Ba$_{2}$OTe (space group P4/nmm) / the RPA on formation and cohesion (on r²SCAN's orbitals) / formation energy from exact exchange plus RPA correlation (EXX+RPA): -2.49 eV per atom / RPA cohesive energy: 4.55 eV per atom